r2SCAN meta-GGA predicts that a chromium-for-gallium substitution in gallium(III) nitride (net magnetization 2 μB (q = +1), 3 μB (q = 0)) (remark: such energies were too low in their lab check) has an E_abs for electron photoemission to the conduction band from q = 0 (vertical) of 1.22 eV and a vertical emission energy for radiative capture of a hole by the defect in charge state 0 of 1.15 eV.
HSE06 hybrid DFT predicts that a silver-for-hafnium substitution in m-hafnium dioxide (net magnetization 1 μB (q = 0), 0 μB (q = -1)) (remark: one charge is never the lowest (negative U); the host also self-traps holes; such energies were too low in their lab check) has a Franck-Condon photoionization energy for hole release from charge 0 of 2.57 eV.
HSE06 hybrid DFT gives Pt on Si's site next to Sn on Si's site in diamond cubic Si [Fd-3m] (net spin 0 μB at charge 0 and 1 μB at charge -1) (remark: the spin is unsure; such energies were too low in their lab check) an E_abs for electron photoemission to the conduction band from q = -1 (vertical) of 0.27 eV, a vertical emission energy for radiative capture of a hole by the defect in charge state -1 of 0.87 eV and a Franck-Condon photoionization energy for hole release from charge 0 of 1.10 eV.
r2SCAN meta-GGA predicts that interstitial H in alpha-Al2O3 [R-3c] (net spin 0 μB at charge +1 and 1 μB at charge 0) (remark: one charge is never the lowest (negative U); such energies were too low in their lab check) has an E_abs for electron photoemission to the conduction band from q = 0 (vertical) of 5.95 eV and a vertical emission energy for radiative capture of a hole by the defect in charge state 0 of 1.20 eV.
r2SCAN meta-GGA gives an osmium-for-zirconium substitution in m-zirconium oxide (net magnetization 2 μB (q = +2), 3 μB (q = +1)) (remark: a lower electronic state was found; the host also self-traps holes; such energies were too low in their lab check) a Franck-Condon photoionization energy for hole release from charge +2 of 2.48 eV.
HSE06 hybrid DFT gives a nitrogen-for-oxygen substitution in indium gallium zinc oxide [P2/m] (no cation disorder, O site with first shell of 2 Ga + 2 Zn at mean distance 2.03 Å, net spin moment 1 μB in charge state 0 and 0 μB in charge state -1) (remark: such energies were too low in their lab check) an E_abs for electron photoemission to the conduction band from q = -1 (vertical) of 1.91 eV and a vertical emission energy for radiative capture of a hole by the defect in charge state -1 of 1.11 eV.
DD-r2SCAN gives Au on Ge's site in diamond-cubic Ge [Fd-3m] (net spin 0 μB at charge -1 and 1 μB at charge -2) (remark: the spin is unsure; such values missed their lab check) an E_abs for electron photoemission to the conduction band from q = -2 (vertical) of 0.18 eV, a vertical emission energy for radiative capture of a hole by the defect in charge state -2 of 0.53 eV and a Franck-Condon photoionization energy for hole release from charge -1 of 0.67 eV.
HSE06 hybrid DFT gives interstitial C in beta-Ga2O3 [C2/m] (net spin 0 μB at charge +4 and 1 μB at charge +3) (remark: one charge is never the lowest (negative U); such energies were too low in their lab check) an E_abs for electron photoemission to the conduction band from q = +3 (vertical) of 3.76 eV.
HSE06 hybrid DFT gives a titanium interstitial defect in beta-trisilicon tetranitride (overall spin moment 2 μB when the defect charge is 0, 1 μB when it is -1, metastable arrangement when it is -1) (remark: one charge is never the lowest (negative U); such energies were too low in their lab check) an E_abs for electron photoemission to the conduction band from q = -1 (vertical) of 0.91 eV and a vertical emission energy for radiative capture of a hole by the defect in charge state -1 of 4.85 eV.
DD-r2SCAN predicts that the silicon-vacancy pair (Si_Ga–Vac_As) in gallium(III) arsenide (net magnetization 0 μB (q = 0), 1 μB (q = -1)) (remark: the same atoms are lower as another defect; such values missed their lab check) has an E_abs for electron photoemission to the conduction band from q = -1 (vertical) of 0.60 eV and a vertical emission energy for radiative capture of a hole by the defect in charge state -1 of 0.75 eV.
HSE06 hybrid DFT predicts that an oxygen vacancy defect in alpha-quartz silicon dioxide [P3221] (net magnetization 0 μB (q = 0), 1 μB (q = -1)) (remark: the same atoms are lower as another defect; such energies were too low in their lab check) has an E_abs for electron photoemission to the conduction band from q = -1 (vertical) of 2.00 eV and a vertical emission energy for radiative capture of a hole by the defect in charge state -1 of 5.82 eV.
r2SCAN meta-GGA gives Co on Hf's site in HfZrO4 [Pc] (net spin 5 μB at charge 0 and 4 μB at charge -1) (remark: the same atoms are lower as another defect; the spin is unsure; the host also self-traps holes; such energies were too low in their lab check) a Franck-Condon photoionization energy for hole release from charge 0 of 1.28 eV.
DD-r2SCAN gives a phosphorus-for-silicon substitution in hafnium orthosilicate [I41/amd] (net magnetization 0 μB (q = +1), 1 μB (q = 0)) (remark: one charge is never the lowest (negative U); such values missed their lab check) an E_abs for electron photoemission to the conduction band from q = 0 (vertical) of 4.38 eV and a vertical emission energy for radiative capture of a hole by the defect in charge state 0 of 4.20 eV.
HSE06 hybrid DFT gives the vacancy-vacancy pair (Vac_O–Vac_O) in zinc(II) oxide (net magnetization 0 μB (q = +2), 1 μB (q = +1)) (remark: one charge is never the lowest (negative U); such energies were too low in their lab check) an E_abs for electron photoemission to the conduction band from q = +1 (vertical) of 1.66 eV and a vertical emission energy for radiative capture of a hole by the defect in charge state +1 of 0.89 eV.
HISS predicts that a silicon vacancy defect in sinoite (disilicon dinitride oxide) (overall spin moment 0 μB when the defect charge is -2, 1 μB when it is -3, metastable arrangement when it is -3) (remark: a lower electronic state was found; such values missed their lab check) has an E_abs for electron photoemission to the conduction band from q = -3 (vertical) of 6.07 eV and a vertical emission energy for radiative capture of a hole by the defect in charge state -3 of 1.36 eV.
HISS predicts that an iron-for-indium substitution in cubic indium sesquioxide (6-fold O-coordinated In site, mean distance 2.18 Å, total magnetic moment 3 μB for q = +2 and 4 μB for q = +1, metastable configuration for q = +1) (remark: a lower electronic state was found; the host also self-traps holes; such values missed their lab check) has a Franck-Condon photoionization energy for hole release from charge +2 of 1.63 eV.